Q: What does DFT (r2SCAN) give for monoclinic Zn(OH)$_2$·H$_2$O (Cc, No. 9)?
A: The volume is 8.9 Å3/atom.

Q: What does r2SCAN+rVV10 give for rhombohedral BiSe$_2$Sn (R$\bar{3}$m, No. 166)?
A: The volume is 27.1 Å3/atom.